We ran a mean-field microkinetic model on r2SCAN+rVV10//rev-vdW-DF2 (worse than guessing on published processes) on thermal ALD of NiAl on Al/Ni-terminated NiAl(110) from NiCl2, then Al(C2H5)3 (doses: 10 Pa for 2 s then 100 Pa for 10 s, with 5 s purges) (remark: this model missed its lab check; growth may be false or begin too cold, as the functionals may put it too far downhill; growth from the precursor alone may be false; self-limited growth, off the film's composition, with solid C favoured) and found that its net Ni growth per cycle at 100 °C is 6.1 atoms/nm².
When the (V_O–P_Si) defect complex in zircon (ZrSiO4) (charge -3, atom: P with 1 O at 1.68 Å and 1 Zr at 2.40 Å, part of the defect) is calculated with HSE06 ΔSCF on r2SCAN geometries (remark: such values missed their lab check, which had only other elements), the P 2p BE shift referenced to the phosphorus-on-silicon defect with charge +1 is -7.38 eV.
We ran rev-vdW-DF2 on Rh(100) with subsurface interstitial O (weakest-bound of 3 O_ads per cell (5.2 nm⁻²) taken to its lowest-energy site with depth between 2.15 and 4.3 Å, the rest remaining O_ads) (remark: metastable, as a structure with another adatom moved lies lower) and found that its maximum host-atom displacement induced by all O atoms in the cell is 0.72 Å and its host deformation energy E_def (per cell, all O atoms combined) is 1.75 eV.
We ran r2SCAN+rVV10 on rescaled rev-vdW-DF2 geometries on Ga in place of one Si atom in the top plane of the Si/Ti-terminated Ti5Si3(0001) surface (remark: the same calculation in rev-vdW-DF2 missed its lab check on pure metals; the slab may have a lower magnetic state) and found that its substitution energy of Ga for Si (Ga referenced to gas-phase GaH3 minus 3/2 H2, Si to solid Si) is -0.81 eV and its energy change on moving the impurity to this site from an equivalent site 5.1 Å below the surface is -0.07 eV.
When a Ga atom (bonded to 5 O; 3.36 Å from the defect) at interstitial H (charge +1; as a hydroxyl; nearest metals Zn at 2.5 Å, Ga at 2.6 Å, In at 2.6 Å, Ga at 2.8 Å and Ga at 2.8 Å) in amorphous In-Ga-Zn-O (In:Ga:Zn = 1:4:1) is calculated with LAK on r2SCAN geometries (remark: such values missed their lab check; a learned potential made the glass; includes a lasting rearrangement of the glass), the quadrupole interaction constant C_Q of the ⁷¹Ga nucleus is 5.5 MHz.
We ran HSE06 on C_Zn in ordered Mg0.5Zn0.5Se in P-4m2 (ordered alloy) (remark: the host's gap may be too narrow) and found that its (+2/+1) CTL above the VBM is 1.15 eV, its (+2/+1) CTL below the CBM is 1.79 eV, its (+1/0) CTL above the VBM is 1.76 eV, its (+1/0) CTL below the CBM is 1.18 eV, its (0/-1) CTL above the VBM is 2.12 eV and its (0/-1) CTL below the CBM is 0.82 eV.
We ran binary-encounter-Bethe (BEB) theory on G0W0 levels//ωB97X-D3(BJ) on gaseous Ni(CO)2(PH3) (name: dicarbonyl(phosphine)nickel) (remark: not checked against measurements) and found that its electron-impact TICS at 8 eV is 0.0533 Å², its electron-impact TICS at 10 eV is 0.653 Å², its electron-impact TICS at 12 eV is 1.25 Å², its electron-impact TICS at 15 eV is 2.29 Å², its electron-impact TICS at 20 eV is 5.13 Å² and its electron-impact TICS at 30 eV is 9.63 Å².
When Ce-substituted InGaZnO4 (R3m, 11.1% of the Zn sublattice, 1.4×10²¹ cm⁻³) (Ga/Zn layer-ordered crystal, periodic neutral dopants, pristine r2SCAN cell, no SOC) is calculated with r²SCAN (remark: not checked against measurements), the valence-band shift ΔE_v relative to the undoped crystal, aligned at the host cores is -0.192 eV, the spectral weight retained by the valence band edge is 78 %, the projection of the VBM state onto Ce is 0.4 %, the exchange splitting of the valence band maximum (minority minus majority spin) is 0.001 eV, the ΔE_CBM (doped minus undoped, host cores aligned) is 0.025 eV and the unfolded weight at the conduction band edge E_c is 94 %.
When a Ga atom (bonded to 4 O; 3.96 Å from the defect) at an O vacancy with one H 2.4 Å away (charge -1; as H on metal; the missing O was bonded to 2 In, 1 Ga and 1 Zn; the metals nearest to the vacant site are In at 1.7 Å, Ga at 1.9 Å, Zn at 2.3 Å, In at 2.6 Å and Zn at 3.4 Å) in amorphous In-Ga-Zn oxide (In:Ga:Zn = 1:3:6) is calculated with r²SCAN (remark: such values missed their lab check; a learned potential made the glass; it may ionize in a larger cell; metals trap two of the electrons, and in HSE06 such forms are almost never as stable as charge +1), the quadrupole interaction constant C_Q of the ⁷¹Ga nucleus is -25.6 MHz and the quadrupolar asymmetry parameter η_Q is 0.82.
We ran r²SCAN on an O atom (bonded to 3 Ga; 3.80 Å from the defect) at an O vacancy with one H 3.9 Å away (charge -1; as H on metal; the missing O was bonded to 2 Ga and 2 Zn; the metals nearest to the vacant site are Ga at 1.4 Å, Ga at 1.7 Å, Ga at 2.1 Å, Ga at 3.0 Å and Ga at 3.6 Å) in a-GaZnO (Ga:Zn = 5:1) (remark: not checked against measurements; a learned potential made the glass; metals trap two of the electrons; without the cell's charged background, about 0.2 eV higher per unit of positive charge; with the core hole its sign may differ) and found that its initial-state contribution to the O 1s binding energy shift from the average over O atoms in the defect-free film is -0.21 eV and its initial-state oxygen 1s core-electron binding energy minus that of the same atom without the defect is 0.27 eV.
We ran PBEsol on r2SCAN geometries on vacancy-mediated Ge diffusion in trinickel silicide in Pm-3m (Ge substituting for Ni together with an Ni vacancy as the initial state, whose lowest-energy solute-vacancy complex places Ge on an Si site) (remark: not checked against measurements; an upper bound; activation energies built on it missed their lab check) and found that its E_m (3D) is 1.11 eV and its energy of the highest solute–vacancy exchange transition state above the lowest-energy solute–vacancy pair is 0.87 eV.
We ran PBEsol ΔSCF on r2SCAN+rVV10 geometries on a surface O atom (bonded to 2 Al, and to Al of the adsorbate; 0.1 Å below the adsorbate-free surface's top heavy atom; one of 2 alike) beside the adsorbed product of the step O-H* + O-AlMe2* → (O)2AlMe* + CH4 (earlier: AlMe3 monomer binds at O-H and loses Me as CH4) on hydroxylated α-Al2O3(0001), with 15.3 bridging OH per nm² (coverage 0.73 per nm²) (remark: its lab check passed, but had no case like this; the product may have lower forms) and found that its binding energy E_b of the oxygen 1s level with respect to the vacuum level of the surface without adsorbates (calibrated to one measured line) is 534.17 eV and its O 1s binding energy shift relative to the substrate peak is -0.17 eV.
We ran HSE06 ΔSCF on r2SCAN+rVV10 geometries on a C atom (in C4H9Si; bonded to 2 H and Si, and to Si of the surface; one of 3 alike) of reacted SiMe4 (split into C4H9Si (on Si) and 3 × H (on N)) on pristine β-Si3N4(0001) (at a coverage of 0.67/nm²) (remark: not checked against measurements; the surface is metastable, as it has a lower form; other products may be lower) and found that its core-level C 1s binding-energy shift (relative to C bonded to 3 H and Si in gaseous SiMe4) is -0.30 eV.
We ran LAK on r2SCAN geometries on an O atom (neighbours Ga at 1.84 Å (which has 4 O), Ga at 1.85 Å (4 O), In at 2.17 Å (3 O); 2.86 Å from the defect) at an O vacancy holding one H (charge 0; as H on metal; the missing O was bonded to 4 In; nearest metals In at 2.2 Å, In at 2.3 Å, In at 2.6 Å, In at 2.7 Å and Ga at 3.6 Å) in a-InGaZnO4 (low density, 5.53 g/cc) (remark: a learned potential made the glass; this form is never the stable one in HSE06) and found that its s-projected atomic spin population (PAW sphere) is 0.012 electrons and its p-orbital spin population in the atom's PAW sphere is 0.062 electrons.
When the reaction Ti(N(CH3)2)3(Cp)* → Ti(cyclo[CCHCHCHCH])(N(CH3)2)3* + H* on Si-terminated C54-TiSi2(111) precovered with 4.4 I per nm² (1.82 nm² cell) is calculated with RPBE//rev-vdW-DF2 (remark: the layer rearranges into a higher form than its reference, and a lower one may exist; the clean surface was searched harder than the layer; it binds differently on the clean surface), the transition-state destabilisation relative to the clean surface, both energies referenced to the gas (positive = less stable) is 1.78 eV.
We ran PBEsol on r2SCAN+rVV10 geometries on perovskite CaTiO3 with 6 Ca replaced by Ba and 6 Ti by Zr in a supercell of 8 formula units (one SQS supercell relaxed to zero stress, P1 symmetry, pseudocubic a ≤ b ≤ c) (remark: not checked against measurements) and found that its ⟨Z*_aa⟩ of Zr is 6.14 e, its average Z*_bb(Zr) is 6.18 e, its mean Z*_cc(Zr) is 5.99 e, its ⟨Z*_aa⟩ of Ti is 6.01 e, its average Z*_bb(Ti) is 5.91 e and its mean Z*_cc(Ti) is 5.06 e.
When BH3* → BH2* + H* on Ru(0001) precovered with 1.3 hfac nm⁻² (1.59 nm² cell, hfac: hexafluoroacetylacetonate) is calculated with rev-vdW-DF2 (remark: this method missed its lab check on clean surfaces' barriers; any barrier to entering the layer is left out), the E_a,app (from the gas-phase reactant) is -2.75 eV.
When the bond-breaking step HCOOH* → COOH* + H* on bromine-precovered molybdenum (321), 6.3 Br nm⁻² (slab cell with a surface area of 1.11 nm²) is calculated with optB88-vdW//rev-vdW-DF2 (remark: not checked against measurements), the reaction energy with each species adsorbed separately is -0.55 eV.
When an O atom (bonded to 3 Al at 1.78 to 1.84 Å; 2.4 Å from the defect's centre; 5.3 Å into the amorphous Al2O3 from the other interface) at an O vacancy (charge 0; 5.1 Å into the amorphous Al2O3 from the interface) in a stack of all-amorphous Al2O3-on-InGaZnO4 stack is calculated with PBEsol ΔSCF on HSE06 geometries (remark: atoms' shifts narrowly missed their lab check; one small model of the interface), the ΔE_B(O 1s) referenced to the average line position inside the a-Al2O3 layer without the defect is 0.07 eV, the oxygen 1s chemical shift excluding final-state screening, referred to the average photoemission line inside the amorphous Al2O3 film without the defect is 0.37 eV and the final-state relaxation component of the oxygen 1s photoemission shift from the average line inside the amorphous Al2O3 before the defect is introduced is -0.30 eV.
We ran rev-vdW-DF2 on the reaction Ru(tmm)(CO)3* → Ru(CH2C(CH)CH2)(CO)3* + H* on Al-terminated RuAl(100) precovered with 6.2 CH3 per nm² (1.61 nm² cell, tmm: trimethylenemethane) (remark: this method missed its lab check on clean surfaces' barriers; the barrier may be too high, as the path starts above the reactants' lowest state; the barrier may be too low, as DFT didn't follow the whole path) and found that its transition-state energy relative to the adsorbed reactant is 1.80 eV, its E_a,app (from the gas-phase reactant) is 1.18 eV and its transition-state destabilisation relative to the clean surface, both energies referenced to the gas (positive = less stable) is 1.42 eV.
We ran rev-vdW-DF2 on breakdown of CH3NC(CH3)NCH already adsorbed on Co/Si-terminated CoSi2(110) into CH3CNCH* and CH3N* (remark: this method missed its lab check) and found that its transition-state energy relative to the adsorbed reactant is 0.86 eV.
We ran r²SCAN on P on Mg's site in MgZn7Se8 in F-43m (an ordered alloy) and found that its nearest-neighbour P–Se distance, charge state +2 is 2.37 Å, its phosphorus displacement from the lattice site in the +2 charge state is 0.01 Å, its nearest-neighbour P–Se distance, charge state +1 is 2.42 Å, its phosphorus displacement from the lattice site in the +1 charge state is 0.10 Å, its nearest-neighbour P–Se distance, charge state 0 is 2.50 Å and its phosphorus displacement from the lattice site in the 0 charge state is 0.88 Å.
When an O atom (neighbours In at 2.07 Å (which has 5 O), In at 2.08 Å (6 O), In at 2.14 Å (6 O), Zn at 2.20 Å (5 O)) in amorphous In-Zn oxide (In:Zn = 2:1) (defect-free, quenched sample 8, 1 eV broadening, energy scale calibrated to ZnO's measured peak) is calculated with r2SCAN with a full core hole (remark: such values missed their lab check; a learned potential made the glass), the X-ray absorption onset E_onset at the O K edge (0.25 Mb criterion) is 531.65 eV, the spectral centroid E_c of the oxygen K-edge absorption in the range 528 to 548 eV is 538.44 eV, the O K-edge XAS peak position (1st of 3 peaks) is 533.1 eV, the energy position of oxygen K-edge XANES peak 2 of 3 is 537.3 eV and the O K-edge XANES peak position (peak 3 of 3) is 539.4 eV.
When an m-Hf0.5Zr0.5O2 (011) slab in vacuum (P21/c, 8 cation layers) (ordered in alternate Hf and Zr planes, surface peroxide formed by adding 1 O per face to a 38 Å² cell) is calculated with one-shot HSE06 on r2SCAN+rVV10 orbitals and geometries (remark: this method missed its lab check; the k-mesh can miss a band edge), the ionization energy (IE) from the bulk VBM to the higher of the two faces' vacuum levels is 8.35 eV and the ionization energy from the bulk VBM at the surface with the lower vacuum level is 8.21 eV.